Calculated properties

Calculations on Ta2O5 [No. 59] with r2SCAN yield an E_form of -3.10 eV per atom. In the lab, Ta2O5 (β) shows a formation enthalpy of -489 kcal/mol (powder, 298.15 K, combustion bomb calorimetry).
With WC, we obtain for a 2D slab of GeSb2Se2Te2 (+2.25% uniaxial strain along a shortest lattice vector, other dimensions held) a theoretical minimum direct band gap of 0.689 eV.
Calculations on HgZnSTe [No. 25] (-0.8% biaxial strain in the (001) plane) with PBE yield a longest center-to-vertex distance in the Te coordination polyhedron of 2.823 Å and an out-of-plane strain normal to (001) of 1.013 %.
Calculations on MoWRu4Co2 [No. 187] (+2% biaxial strain in the (0001) plane) with PET-OMat-S (machine-learned potential) yield a mean atomic volume of 14.1 A^3/atom.